compound & system & theory & remark & oxygen-17 quadrupolar coupling C_Q [MHz] & quadrupolar asymmetry parameter η$_{Q}$ \\
\hline
amorphous InGaZnO4 & O atom (bonded to 2 In and 2 Zn; 2.60 Å from the defect) at interstitial H (charge -1; as a hydroxyl; nearest metals Ga at 2.3 Å, In at 2.8 Å, In at 2.9 Å, In at 3.2 Å and In at 3.3 Å) & r2SCAN meta-GGA & such values missed their lab check; a learned potential made the glass; it may ionize in a larger cell; metals trap two of the electrons, and in HSE06 such forms are almost never as stable as charge +1 & -1.38 & 0.34 \\